Crystal	Space group	Theory	Remark	Enthalpy of formation [eV per atom]
Ga4 S3 Se1	C2/m	r2SCAN+D3(BJ)-ATM	-	-0.79
Co1 Ge2 Zr2	C2/m	SevenNet-l3i5 (machine-learned potential)	-	-0.77
HfNbTi2C4	Cm	GAM	doubtful: it includes the strain energy of another functional's geometry	-0.21
Ni1 Sc1 Sn1	P6̄2m	HSE06 hybrid DFT	doubtful: it includes the strain energy of another functional's geometry	-0.72
Fe4 Rh1 Ti5	P4/mmm	SevenNet-0 (machine-learned potential)	-	-0.54
Ba1 Sr1 Te2	R3m	r2SCAN meta-GGA	-	-2.01
F1 Nb1 O3 Rb2	I4mm	DFT (PBEsol)	-	-2.60
Ni1 Pt4	I4/m	DFT-LDA	doubtful: it includes the strain energy of another functional's geometry	0.01